Within HSE06, WFe3 (Immm) is found to have a theoretical band gap Eg of 0.00 eV.

BaCuN (C2/c) was studied in HSE06, where its theoretical band gap Eg equals 0.56 eV.

Within r²SCAN, SnRuFeTi (No. 216) is found to have a theoretical band gap Eg of 0.13 eV.

Within r2SCAN+rVV10, C9H13NO4 (Cc) is found to have a theoretical band gap Eg of 3.55 eV.

Ni₃CeRb₂S₆ (No. 69) was studied in r²SCAN, where its theoretical band gap Eg equals 0.66 eV.

Within HSE06, AgLaSe₂ (No. 19) is found to have a theoretical band gap Eg of 2.38 eV.

Al₂ZnPt₄La (No. 166) was studied in r²SCAN, where its theoretical band gap Eg equals 0.00 eV.

Within r²SCAN, Ca3Cu3Zn (Cmcm) is found to have a theoretical band gap Eg of 0.00 eV.

Within HSE06, EuRaTe₂ (No. 166) is found to have a theoretical band gap Eg of 1.46 eV.

Cu2ZrGe (Cmcm) was studied in r²SCAN, where its theoretical band gap Eg equals 0.00 eV.

AgScTe2 (P-4m2) was studied in HSE06, where its theoretical band gap Eg equals 2.03 eV.

Within r²SCAN, Pd₂AcBaP₂ (No. 164) is found to have a theoretical band gap Eg of 0.00 eV.